Calculated properties

According to DFT (PBE), Mg2Cd3ZnTe6 in C222 has a modulus of rigidity (Hill average) of 14.06 GPa, a Young's modulus (Voigt–Reuss–Hill average) of 37.33 GPa and a polycrystalline Poisson's ratio ν (Hill average) of 0.328.

At the DFT (PBE) level, orthorhombic TaNbB4 in Immm shows a DOS near EF (about ±0.4 eV) of 0.329 states/eV per atom, a directionally averaged bare plasma frequency of 8.130 eV, a direction-averaged ρλ of 6.535 10⁻¹⁶ Ω m² and a formation energy referenced to the P6/mmm phases of TaB2 and NbB2 of -5.252 meV per atom.

According to DFT (PBEsol), ThWB4 in Cmmm has a DOS near EF (about ±0.4 eV) of 0.304 states/eV per atom.

At the DFT (PBE) level, the (010) surface of RuNiSi2 in Pmn21 (16.4 Å film) shows a γ_surf of 2.66 J m⁻².